Calculated properties

Compound; Symmetry; Case; Method; Remark; Result
rubidium vanadium bromide (RbVBr₃); P6₃/mmc, hexagonal; (101̄0) surface, 6.3 Å thick film; PBEsol; -; magnetic moment 0.60 μB per atom
Co3Ni; Pmmn; -; EAM (force field); -; volume 11.5 Å³ per atom
manganese palladium telluride (MnPdTe₄); -; (010) surface slab, thickness ≈ 8 Å, indexed as {11-20} in the underlying hexagonal cell, Ni substituted for the outermost Mn; PBEsol; -; "spin polarisation near the Fermi level -1.48 %; largest spin moment on one atom 2.812 μB"
niobium nickel indium carbide (Nb₄NiInC₂); P6̄m2, hexagonal; (112̄0) surface, 6.2 Å thick film; HISS; doubtful: it includes the strain energy of another functional's geometry; surface energy 2.50 J/m²